{"compound": "Ba2CrMnO6", "space_group": "P-3m1", "method": "GGA-PBE", "volume [Å³/atom]": 13.9}
{"compound": "FeCoMnNi", "space_group": "Pmmm", "method": "PET-OMat-S (machine-learned potential)", "formation energy from the elements [eV per atom]": 0.03}
{"compound": "GeSi7", "space_group": "P-43m", "method": "PW91", "formation energy from the elements [eV per atom]": 0.01}
{"compound": "Pb2GaSbO6", "space_group": "P4/mmm", "system": "(100) plane strained biaxially by -1%", "method": "GGA-PBE", "E_strain [meV atom⁻¹]": 2.518, "mean biaxial stress (tension positive) [GPa]": -2.885}
{"compound": "NbP", "space_group": "P-6m2", "measured": "NbP (β, I41md): density 6.48 g/cm³", "method": "GGA-PBEsol", "density [g/cc]": 6.609, "average distance from each atom to its closest neighbor [angstrom]": 2.523, "lattice constant a [angstrom]": 3.290, "lattice parameter c [angstrom]": 3.320, "shortest interatomic distance involving Nb [angstrom]": 2.523}
{"compound": "AlNbO4", "space_group": "P-4m2", "system": "at 10 GPa", "method": "PBE0@PBE", "calculated minimum vertical band gap [eV]": 5.019}
{"compound": "Sn5SiGe6", "space_group": "P3m1", "system": "(11-20) plane strained biaxially by -3%", "method": "MS2", "volume [Å³/atom]": 26.3}
{"compound": "hcp Cu", "space_group": "P6_3/mmc", "system": "+2.25% (10-10) biaxial strain, out-of-plane dimension fixed", "measured": "unstrained Cu (Fm-3m): band gap 0 eV (a metal, no gap)", "method": "DFT-LDA", "calculated energy band gap [eV]": 0.00}